DFT results

DFT (r2SCAN) gives HfAgZn2 (Fm-3m, No. 225) a theoretical density of 10.61 g/cm³, an avg. NN distance rNN of 2.768 Å, a unit cell dimension a of 6.392 Å and a mean Hf-site bond distance (CN = 8) of 2.768 Å. DFT (r2SCAN) gives V4AuC2P (P-6m2, No. 187) a theoretical density of 8.064 g/cm³, an avg. NN distance rNN of 2.170 Å, a unit cell dimension a of 3.008 Å, a unit-cell parameter c of 11.98 Å and a mean V-site bond distance (CN = 3) of 2.039 Å. DFT (r2SCAN) predicts that Ta2MoLi (P4/mmm, No. 123) has a theoretical density of 12.00 g/cm³, an avg. NN distance rNN of 2.753 Å, a unit cell dimension a of 3.250 Å, a unit-cell parameter c of 6.089 Å and a mean Li-site bond distance (CN = 14) of 2.943 Å. r2SCAN+D3(BJ) gives HfZrTiSe5S (Cm, No. 8) a theoretical density of 5.746 g/cm³, an avg. NN distance rNN of 2.568 Å, a unit cell dimension a of 13.85 Å, a b lattice parameter of 3.678 Å, a unit-cell parameter c of 8.808 Å and an angle β between the conventional lattice vectors a and c of 106.4 deg. DFT (r2SCAN) gives TaNb5AsSb5 (Imm2, No. 44) a theoretical density of 8.893 g/cm³, an avg. NN distance rNN of 2.758 Å, a unit cell dimension a of 3.651 Å, a b lattice parameter of 3.687 Å, a unit-cell parameter c of 36.87 Å and a mean Sb-site bond distance (CN = 6) of 2.793 Å. r2SCAN+rVV10 predicts that GeSeH2 (Cm, No. 8) has a theoretical density of 3.033 g/cm³, an avg. NN distance rNN of 1.638 Å, a unit cell dimension a of 6.254 Å, a b lattice parameter of 3.609 Å, an angle β between the conventional lattice vectors a and c of 106.8 deg and a mean Se-site bond distance (CN = 3) of 2.531 Å. DFT (r2SCAN) predicts that BaCuAg (Amm2, No. 38) has a theoretical density of 6.261 g/cm³, an avg. NN distance rNN of 2.926 Å, an Ag–neighbour distance averaged over the 3 closest atoms of 2.654 Å and a Cu–neighbour distance averaged over the 3 closest atoms of 2.654 Å. DFT (r2SCAN) predicts that Sr2AlIn3 (Cm, No. 8) has a theoretical density of 5.289 g/cm³, an avg. NN distance rNN of 3.042 Å, a unit cell dimension a of 11.67 Å, a b lattice parameter of 5.012 Å, a unit-cell parameter c of 8.125 Å and an angle β between the conventional lattice vectors a and c of 133.8 deg. DFT (r2SCAN) predicts that Cs2PdSe2 (Immm, No. 71) has a theoretical density of 5.375 g/cm³, an avg. NN distance rNN of 2.977 Å, a unit cell dimension a of 3.862 Å, a b lattice parameter of 7.900 Å, a unit-cell parameter c of 10.74 Å and a mean Se-site bond distance (CN = 2) of 2.516 Å. DFT (r2SCAN) predicts that BaSrLa2Ag8 (Immm, No. 71) has a theoretical density of 7.072 g/cm³, an avg. NN distance rNN of 2.979 Å, a unit cell dimension a of 4.774 Å, a b lattice parameter of 8.368 Å, a unit-cell parameter c of 16.06 Å and a mean Ag-site bond distance (CN = 3) of 2.773 Å. DFT (r2SCAN) gives Cu4SSeTe2 (P3m1, No. 156) a theoretical density of 5.990 g/cm³, an avg. NN distance rNN of 2.364 Å, a unit cell dimension a of 3.843 Å, a unit-cell parameter c of 13.44 Å and a mean Cu-site bond distance (CN = 4) of 2.423 Å. hybrid DFT (HSE06) gives NiZrF6 (Fm-3m) (+0.75% biaxial strain in the (001) plane) a theoretical density of 3.354 g/cm³, an avg. NN distance rNN of 2.006 Å, a minimum distance from Zr to its nearest neighbors of 2.006 Å, a longest Zr–X distance (X = first-shell neighbor) of 2.013 Å and an out-of-plane strain ε⊥ for the (001) orientation of -0.209 %. DFT (r2SCAN) predicts that PtCu (Cmcm) has a theoretical density of 15.89 g/cm³, an avg. NN distance rNN of 2.508 Å, a unit cell dimension a of 2.679 Å, a b lattice parameter of 9.867 Å, a unit-cell parameter c of 4.088 Å and a mean Pt-site bond distance (CN = 7) of 2.649 Å. When PtCu (hongshiite, R-3m) is measured, the density is 15.63 g/cm³. DFT (r2SCAN) gives V4Ir (C2/m, No. 12) a theoretical density of 9.885 g/cm³, an avg. NN distance rNN of 2.517 Å, a unit cell dimension a of 12.03 Å, a b lattice parameter of 4.153 Å, a unit-cell parameter c of 2.685 Å and an angle β between the conventional lattice vectors a and c of 97.53 deg. DFT-PBEsol predicts that Cs2NaLiS2 (P-4m2, No. 115) has a theoretical density of 3.628 g/cm³, an avg. NN distance rNN of 2.972 Å, a unit cell dimension a of 4.623 Å, a unit-cell parameter c of 7.709 Å and a mean Cs-site bond distance (CN = 9) of 3.530 Å. hybrid DFT (HSE06) predicts that SrCaHf2O6 (Imm2, No. 44) has a theoretical density of 7.257 g/cm³, an avg. NN distance rNN of 2.142 Å, a unit cell dimension a of 5.767 Å, a b lattice parameter of 8.050 Å, a unit-cell parameter c of 5.724 Å and a mean Hf-site bond distance (CN = 6) of 2.081 Å. DFT (r2SCAN) gives Tl2PtBr5Cl (I4mm, No. 107) a theoretical density of 6.380 g/cm³, an avg. NN distance rNN of 2.699 Å, a unit cell dimension a of 7.287 Å, a unit-cell parameter c of 10.18 Å, a mean nearest-neighbor distance dNN(Cl) of 2.348 Å and a mean nearest-neighbor distance dNN(Br) of 2.476 Å. DFT (r2SCAN) gives Sr8IrRu3 (Pm-3m, No. 221) a theoretical density of 5.283 g/cm³, an avg. NN distance rNN of 3.125 Å, a unit cell dimension a of 7.218 Å, an Ir–neighbour distance averaged over the 8 closest atoms of 3.125 Å and a Ru–neighbour distance averaged over the 8 closest atoms of 3.126 Å. rVV10 predicts that CaMnAs (P4/nmm, No. 129) has a theoretical density of 4.875 g/cm³, an avg. NN distance rNN of 2.658 Å, a unit cell dimension a of 3.961 Å, a unit-cell parameter c of 7.380 Å and a mean Ca-site bond distance (CN = 12) of 3.247 Å. DFT (r2SCAN) gives Y3InN (Pm-3m, No. 221) a theoretical density of 5.902 g/cm³, an avg. NN distance rNN of 2.604 Å, a unit cell dimension a of 4.810 Å and a mean Y-site bond distance (CN = 2) of 2.405 Å. DFT (r2SCAN) predicts that AgCuAl (P-3m1, No. 164) has a theoretical density of 7.616 g/cm³, an avg. NN distance rNN of 2.643 Å, a unit cell dimension a of 4.325 Å, a unit-cell parameter c of 5.340 Å and a mean Ag-site bond distance (CN = 14) of 2.834 Å. DFT (r2SCAN) gives MoWSi4 (Cmmm, No. 65) a theoretical density of 8.106 g/cm³, an avg. NN distance rNN of 2.587 Å, a unit cell dimension a of 4.534 Å, a b lattice parameter of 7.811 Å, a unit-cell parameter c of 4.536 Å and a mean Si-site bond distance (CN = 10) of 2.614 Å. DFT-PBEsol predicts that Ga2Zn (C2/m, No. 12) has a theoretical density of 6.867 g/cm³, a unit cell dimension a of 4.883 Å, a b lattice parameter of 2.786 Å, an angle β between the conventional lattice vectors a and c of 101.8 deg and a mean Zn-site bond distance (CN = 12) of 2.813 Å. r2SCAN+D3(BJ) predicts that Ti3S2Se4 (P-3m1) has a theoretical density of 4.616 g/cm³, an avg. NN distance rNN of 2.486 Å, a unit cell dimension a of 3.488 Å, a unit-cell parameter c of 17.87 Å and a mean Ti-site bond distance (CN = 6) of 2.502 Å.